DFT results

* Rh growth on Rh(111) by thermal ALD, half-cycle A: Rh(acac)(CO)$_{2}$, half-cycle B: Zn(C$_{2}$H$_{5}$)$_{2}$, doses: 10 Pa for 2 s then 100 Pa for 10 s, with 5 s purges, acac: acetylacetonate: a mean-field microkinetic model on r²SCAN+rVV10//rev-vdW-DF2 (worse than guessing on published processes) (remark: this model missed its lab check; the model has no sink for the precursor's carbon, so any that stays limits growth; saturation is unsure, as dense layers rebuild the surface; the slab's lower magnetic state isn't used; unlimited, CVD-like growth from an endless supply of gas, off the film's composition, with solid C favoured; the co-reactant alone keeps depositing its own metal; the outcome rests on a by-product's vapour pressure, which is very unsure) net Rh growth per cycle (300 °C) 0.46 atoms/nm², net Rh growth per cycle (400 °C) 14 atoms/nm²
* reaction Ru(cymene)(tmm)(g) + 28 N2O(g) → Ru(s) + 14 CO2(g) + 10 H2(g) + 28 N2(g), cymene: p-cymene, tmm: trimethylenemethane: ωB97M-V with measured sublimation enthalpies (remark: this method missed its lab check) reaction enthalpy at 298 K -83.68 eV
* gas-phase reaction CH3CH(CH3)NH2 → CH3CHCH3 + NH2: RPBE//PBE0-D3(BJ) (remark: not checked against measurements) reaction enthalpy at 298 K 308.4 kJ/mol
* SiI$_{2}$ on the Si-terminated (110) surface of Mo$_{5}$Si$_{3}$: optB88-vdW//rev-vdW-DF2 (remark: the same calculation in rev-vdW-DF2 missed its lab check on binding energies) harmonic free energy of adsorption at 10 Pa (200 °C) -1.44 eV, harmonic free energy of adsorption at 10 Pa (300 °C) -1.16 eV, harmonic free energy of adsorption at 10 Pa (400 °C) -0.90 eV
* Si (Fd-3m) with Te on 1.85% of the Si sites (9.2×10²⁰ cm⁻³), periodic array of neutral dopants, at the undoped r2SCAN lattice, site symmetry -43m: r2SCAN meta-GGA (remark: not checked against measurements) mean nearest-neighbor distance of Te 2.633 Å, displacement of Te from the lattice site 0.00 Å, mean nearest-neighbor distance of the replaced atom in the undoped host 2.357 Å
* glassy SiO$_{2}$, reaction Si-O + H2O → Si-OH + H-O of one molecule with one Si-O bond, for cleavage of one 1.63 Å bond selected for a low transition-state energy, where the attacked Si has 4 O neighbors and the departing O has 2 Si neighbors, with an Si–O–Si angle of 117°: r²SCAN+rVV10 (remark: barely checked against measurements; a learned potential made the glass; probably about 0.2 eV too low, to judge by coupled cluster on molecules; the attacked bond doesn't fully break) transition-state energy (relative to the free gas and the empty glass) 0.35 eV, activation barrier (from the molecule's lowest state beside the bond) 0.79 eV
* Au (Fm-3m), r2SCAN structure: LAK + Boltzmann transport with a constant mean free path (remark: the same calculation in r2SCAN missed its lab check) ordinary weak-field Hall coefficient at 295 K (negative if electron-like) -0.742 ×10⁻¹⁰ m³/C
* SiBr(ads) + H(ads) → HBr(ads) + Si(ads) on Si-terminated tetragonal WSi$_{2}$(112): harmonic transition-state theory on optB88-vdW//rev-vdW-DF2 (remark: the same calculation in rev-vdW-DF2 missed its lab check on barriers) log10 of the forward rate constant in s⁻¹ (200 °C, per site at unit coverages) -1.6, log10 of the forward rate constant in s⁻¹ (300 °C, per site at unit coverages) 1.0, log10 of the forward rate constant in s⁻¹ (400 °C, per site at unit coverages) 2.9, log10 of the backward rate constant in s⁻¹ (300 °C, per site at unit coverages) 11.7
* reaction CHNH$_{2}$* → NH$_{2}$* + CH* on Ni-terminated δ-Ni$_{2}$Si(100) (axes b < a < c): harmonic transition-state theory on rev-vdW-DF2 (remark: this method missed its lab check on barriers) log10 of the forward rate constant in s⁻¹ (200 °C) -0.7, log10 of the forward rate constant in s⁻¹ (300 °C) 1.8, log10 of the forward rate constant in s⁻¹ (400 °C) 3.5, log10 of the backward rate constant in s⁻¹ (300 °C, per site at unit coverages) -1.3
* neighbouring pair of Se vacancies, one in the top and one in the bottom Se sublayer, in free-standing monolayer 1T-PtSe$_{2}$: dielectric-dependent range-separated hybrid r²SCAN (remark: such values missed their lab check) transition level above valence band (+1/0) 0.72 eV, transition level below conduction band (+1/0) 1.75 eV, transition level relative to the vacuum level (+1/0) -5.72 eV, transition level above valence band (0/-1) 1.66 eV, transition level below conduction band (0/-1) 0.81 eV, transition level relative to the vacuum level (0/-1) -4.78 eV
* adsorbed WOCl$_{4}$ on unpassivated Si(100) with a p(2×2) buckled-dimer reconstruction, adsorbed as the whole molecule, 0.85 per square nanometre: r²SCAN+rVV10 (remark: the program warned about an electronic state; not fully relaxed; at best metastable, as a reacted form is lower in r2SCAN+rVV10) shortest bond from adsorbate Cl to surface Si 2.27 Å, shortest bond from adsorbate O to surface Si 1.71 Å, largest change in W-Cl bond length on adsorption 0.200 Å, largest change in W-O bond length on adsorption 0.163 Å
* wurtzite-type AlN with gadolinium substituted on 4.17% of the cation sites, zero stress, one Al$_{46}$Gd$_{2}$N$_{48}$ special quasirandom structure (SQS): DFT (PBEsol) longitudinal sound speed along c at open circuit 9.99 km/s
* N_2O≡Si dangling bond near the Si(001)/Si$_{2}$N$_{2}$O interface, 3.5 Å into the amorphous Si2N2O from interface 1, total charge 0, reaction: Si-H + H2O → Si-OH + H2: HISS (remark: one path at one site in one model; not checked against measurements) energy of the initial state relative to the neutral passivated site alone and H2O in the gas 0.19 eV, energy of the transition state relative to the neutral passivated site alone and H2O in the gas 2.06 eV, energy of the final state relative to the neutral passivated site alone and H2O in the gas 0.06 eV
* otherwise H-covered 4H-SiC(000-1) with bilayer steps, reaction Br* + H* → HBr(g) (recombinative desorption) at an atom of a step's edge and the lower terrace's nearest (Si-Br and C-H), 2.62 nm² cell: transition-state theory on HSE06-D3(BJ)//r²SCAN+rVV10 (remark: r2SCAN+rVV10 missed its lab check on barriers; a spin crossing wasn't calculated; the products lie above the transition state) log10 of the rate constant of crossing the barrier in s⁻¹ (1100 °C) -0.5, log10 of the rate constant of crossing the barrier in s⁻¹ (1350 °C) 1.9, log10 of the rate constant of crossing the barrier in s⁻¹ (1600 °C) 3.7
* beta-trisilicon tetranitride (P6$_{3}$/m), N interstitial, M$_{tot}$ = 1 μ_B at q = -2, M$_{tot}$ = 0 μ_B at q = -3, metastable state at q = -2: HISS (remark: one charge is never the lowest (negative U); an unsure charge correction; such values missed their lab check) vertical emission energy if radiative (electron capture at charge -2) 2.98 eV, vertical photoionization energy (electron release from charge -3) 5.05 eV, vertical emission energy if radiative (hole capture at charge -3) 1.58 eV, vertical photoionization energy (hole release from charge -2) 3.64 eV
* monoclinic hafnium dioxide (P2$_{1}$/c), interstitial Au, spin magnetic moments of 1 and 0 μB in charge states 0 and -1, respectively: DD-r²SCAN (remark: one charge is never the lowest (negative U); one vibration describes it poorly; the host also self-traps holes; such values missed their lab check) emission width at 0 K (hole capture at charge -1) 0.41 eV